| crystal | symmetry | method | heat of formation [eV/atom] |
|---|---|---|---|
| NaLi2SbBr6 | No. 148 | PET-OMat-S (machine-learned potential) | -1.31 |
| CsMg2Cl5 | No. 5 | PBEsol | -1.90 |
| Hf4AuSnN2 | P-6m2 | PET-OMat-S (machine-learned potential) | -1.11 |
| Sc3InAl2N6 | No. 156 | PBEsol | -1.37 |
| CdSnSeO6 | P312 | MACE-MPA-0 (machine-learned potential) | -1.18 |
| Mg3HgO4 | No. 47 | PBEsol | -2.02 |
| CaSr3Zn2 | No. 99 | SevenNet-0 (machine-learned potential) | -0.15 |
| CaZnSe2 | No. 166 | HSE06 | -1.32 |